Calculated properties

Crystal  Symmetry  System  Functional  Remark  Result
Hg3Cd3Se5Te  P3m1  -  SG4  -  atomic volume 29.6 Å3/atom
rock-salt YSe  Fm-3m  -  r²SCAN  -  density of states N(E) averaged over approximately E_F ± 0.2 eV 0.492 states/eV per atom; mean Fermi velocity ⟨v_F⟩ 8.552 10⁵ m/s; isotropic shear modulus μ (Hill approximation) 35.20 GPa; VRH-averaged elastic modulus E 92.78 GPa; stiffness matrix element C11 204.9 GPa; stiffness matrix element C12 24.88 GPa
Ta5C3P2  R-3m  -  PBEsol  -  density of states N(E) averaged over approximately E_F ± 0.2 eV 0.269 states/eV per atom
Al2CuNiCo  P3m1  -  r²SCAN+rVV10  -  density of states N(E) averaged over approximately E_F ± 0.2 eV 0.540 states/eV per atom
HfZr4N5  I4/mmm  +0.75% biaxial strain in the (110) plane  PBEsol  -  atomic volume 11.9 Å3/atom
ScNi2Pt2Au  Imm2  +0.8% biaxial strain in the (001) plane  HSE06  -  atomic volume 15.0 Å3/atom
germanium(IV) bromide  I-42m  under 1.5 GPa  LDA  -  directionally averaged hole effective mass (harmonic mean) 1.472 m₀
COTe  R3m  under 2 GPa  PET-OMat-S+D3(BJ) (machine-learned potential)  without LO-TO splitting  maximum zone-center phonon frequency (no LO-TO splitting) 1925 cm^-1
B1 yttrium mononitride  -  applied [001]–[110] shear of +2.25%  LDA  -  E(ε) − E(0) 2.828 meV per atom; shear stress σ_s 2.914 GPa
AlInTi2  P4/mmm  -0.8% equibiaxial strain in (100)  vdW-DF3-opt2  -  computed band gap E_g 0.00 eV
silver(I) phosphate  I-42m  -  r²SCAN  -  directionally averaged hole effective mass (harmonic mean) 1.463 m₀
Al2RuRh4Cr  P4/mmm  -  SevenNet-l3i5 (machine-learned potential)  -  lowest optical-branch frequency at the BZ center (negative for an imaginary mode) 60.95 cm^-1
V2Ca3O6  R-3c  -  MACE-MPA-0 (machine-learned potential)  -  isotropic shear modulus μ (Hill approximation) 45.67 GPa; VRH-averaged elastic modulus E 120.2 GPa; stiffness matrix element C11 182.1 GPa; stiffness matrix element C12 88.24 GPa; stiffness matrix element C13 48.88 GPa; stiffness matrix element C33 243.3 GPa
AlGa3P2As2  Fmm2  biaxially strained by +1.5% in the (100) plane, cell otherwise fixed  HSE06  -  computed smallest direct gap 1.973 eV; E(ε) − E(0) 5.424 meV per atom; mean in-plane normal stress in the tension-positive convention 2.274 GPa
L12 Fe3Pt  Pm-3m  +3% uniaxial strain along [110]  r²SCAN  -  density 11.58 g/cm^3; mean nearest-neighbor separation 2.595 Å; shortest Pt nearest-neighbour distance 2.595 Å; longest Pt bond length in the first coordination shell 2.777 Å; mean lateral strain ε_lat -1.639 %
Zn4FeLu  F-43m  -  HSE06  -  atomic volume 16.2 Å3/atom